SrAsH (R3m), -1.5% biaxial strain in the (0001) plane by PBEsol+D3 => calculated minimum vertical band gap 1.406 eV
CdBH₅ (C2/c), fixed ZnBH₅ cell by B3PW91 => calculated minimum vertical band gap 4.450 eV
Mg₃Hg₄Se₇ (R3m), ordering with R3m symmetry, 43% of pairs unlike by r²SCAN => calculated minimum vertical band gap 0.332 eV
C₄H₁₆Cl₆N₂Pt (Immm), [100] axis strained uniaxially by -1.6% by B3LYP => calculated minimum vertical band gap 3.910 eV